{"compound": "Sb₂OS₂", "system": "two-dimensional structure, uniaxial strain of +4.8% in the sheet plane, transverse to the shortest primitive vector", "method": "DFT (PBEsol)", "ionization potential [eV]": 5.41}
{"compound": "tetragonal CdSnO₂", "space_group": "P4mm", "method": "vdW-DF-cx", "lowest optical phonon at the zone centre (negative if imaginary) [cm⁻¹]": 112.9}
{"compound": "hexagonal TaN", "space_group": "P6₃mc", "method": "PET-MAD-S 1.6 (machine-learned potential)", "lowest optical phonon at the zone centre (negative if imaginary) [cm⁻¹]": 112.0}
{"compound": "monoclinic ZrCl₄", "space_group": "P2/c", "system": "-3% strain along [100], no Poisson relaxation", "method": "r²SCAN+rVV10", "remark": "doubtful", "mean electron effective mass [electron masses]": 2.99}
{"compound": "Cu2ZnSnO4", "space_group": "P4mm", "method": "r²SCAN+D3(BJ)", "density of states within about 0.2 eV of the Fermi level [states/eV per atom]": 0.263}
{"compound": "monoclinic Sn₃GeSi₂N₈", "space_group": "C2", "system": "uniaxially strained by +0.8% along [010]", "method": "DFT (PBE)", "mean electron effective mass [electron masses]": 0.19}
{"compound": "purple plague (AuAl2)", "space_group": "Fm-3m", "system": "on the lattice of AuGa2", "expt.": "unstrained AuAl2 (Fm-3m): Debye temperature 192 K (from 197Au recoil-free fraction, Mössbauer recoil-free fraction)", "method": "optB88-vdW", "elastic constant C44 [GPa]": 42.88, "Poisson's ratio (Hill average)": 0.286, "longitudinal speed of sound in a polycrystal [km/s]": 3.998, "transverse speed of sound in a polycrystal [km/s]": 2.190, "elastic Debye temperature [K]": 267.9}
{"compound": "α-MoO₃", "system": "uniaxially strained by +2% along [100]", "method": "DFT-LDA", "energy relative to the unstrained cell [meV/atom]": 0.581, "uniaxial stress, positive in tension [GPa]": 0.756}